1. Li2GaAlO4 (space group C2221, #20): HSE06@PBE calculated band-gap energy 5.52 eV